crystal, symmetry, method, calculated excess of the smallest direct bandgap over the fundamental bandgap at the DD-RSH-CAM level [eV]
chlorotrifluorosilane (SiClF3), "R3m, #160", DD-RSH-CAM, 0.05
Cl2O, I41/amd, DD-RSH-CAM, 0.10
K3As7, "P-1, #2", DD-RSH-CAM with spin-orbit coupling, 0.06
CsAgCl2, "P4/mbm, #127", DD-RSH-CAM with spin-orbit coupling, 0.26
KZnP, "P6_3/mmc, #194", DD-RSH-CAM with spin-orbit coupling, 0.00
Th2SeS3, "Pmc2_1, #26", DD-RSH-CAM with spin-orbit coupling, 0.00
Tl3SbS3, "R3m, #160", DD-RSH-CAM with spin-orbit coupling, 0.10
α-lithium aluminum hydride, -, DD-RSH-CAM, 0.28
Ca3(CN2)Te2, "C2/m, #12", DD-RSH-CAM with spin-orbit coupling, 0.38
Mg2TeS, "I-42d, #122", DD-RSH-CAM with spin-orbit coupling, 0.00
LiCuAl2Se4, Pc, DD-RSH-CAM with spin-orbit coupling, 0.00
LiAgI2, "P4/nmm, #129", DD-RSH-CAM with spin-orbit coupling, 0.66
Cs2K3AgAs2, "C222_1, #20", DD-RSH-CAM with spin-orbit coupling, 0.11
K2Li2TiS4, "P4_2/mcm, #132", DD-RSH-CAM, 0.00
CuAu-ordered GaAlAs2, -, DD-RSH-CAM with spin-orbit coupling, 0.09
LiZnAl3P4, P-43m, DD-RSH-CAM with spin-orbit coupling, 0.00
orthorhombic zinc germanium nitride, -, DD-RSH-CAM with spin-orbit coupling, 0.00
MgCdBe2Te4, I-4, DD-RSH-CAM with spin-orbit coupling, 0.00
SnP2Se6, P-31c, DD-RSH-CAM with spin-orbit coupling, 0.08
Be4TeSe3, "I-42m, #121", DD-RSH-CAM with spin-orbit coupling, 0.00
matlockite (PbClF), P4/nmm, DD-RSH-CAM with spin-orbit coupling, 0.13
Ba2PBr, "Fd-3m, #227", DD-RSH-CAM with spin-orbit coupling, 0.00
Rb3As7, "P-1, #2", DD-RSH-CAM with spin-orbit coupling, 0.00
HgCdS2, "I-42d, #122", DD-RSH-CAM with spin-orbit coupling, 0.00
Li2ZnO2, "Fdd2, #43", DD-RSH-CAM with spin-orbit coupling, 0.00
AgC, "P-6m2, #187", DD-RSH-CAM with spin-orbit coupling, 1.62
Mg2ZnP2, "P-3m1, #164", DD-RSH-CAM with spin-orbit coupling, 0.94
MgSe, P4332, DD-RSH-CAM with spin-orbit coupling, 0.00
lead indium tantalate (Pb2InTaO6), "Fm-3m, #225", DD-RSH-CAM with spin-orbit coupling, 0.00
Li3LuO3, Pm-3m, DD-RSH-CAM with spin-orbit coupling, 0.15
chalcopyrite magnesium silicon phosphide, "I-42d, #122", DD-RSH-CAM, 0.00
BeSiO3, Ibam, DD-RSH-CAM, 0.18